First-principles data

compound, system, functional, remark, result
"hydroxylated monoclinic HfO2(-111), with 2.3 terminal OH and 2.3 bridging OH per nm²", "reaction O-AlMe(OiPr)* + H2O → O-Al(OH)(OiPr)* + CH4 (co-reactant's ligand exchange; following O-H* + AlMe2(OiPr) → O-AlMe(OiPr)* + CH4; the grafted Al is bonded to one O and one OH of the surface), 1.31 nm² cell", r2SCAN+rVV10, -, Bader charge of the reacting Al atom at the transition state 2.57 e; Bader charge of the reacting C atom at the transition state -0.60 e; Bader charge of the reacting O atom at the transition state -1.37 e; Bader charge of the reacting H atom at the transition state 0.46 e
"hydroxylated α-cristobalite SiO2(101) (single silanols, 4.9 OH/nm²)", "reaction O-AlEt2* + H2O2 → O-AlEt(OOH)* + C2H6 (co-reactant's ligand exchange; following O-H* + AlEt3 → O-AlEt2* + C2H6; the grafted Al is bonded to one O and one OH of the surface), lateral cell size 1.63 nm²", r2SCAN+rVV10, charges from the smooth valence density, Bader charge on the reacting Al atom in the transition state 2.38 e; Bader charge on the reacting C atom in the transition state -0.61 e
"fluorinated α-Al2O3(0001), with 10.2 F per nm²", "ligand transfer F* + HCOOH → HCOO* + HF, which hands HCOO to a top Al atom (originally bonded to 2 O and 2 F), 1.37 nm² cell", r2SCAN+rVV10, the starting site has a lower form, Bader charge of the reacting Al atom at the transition state 2.61 e; Bader charge of the reacting F atom at the transition state -0.81 e; Bader charge of the reacting H atom at the transition state 0.69 e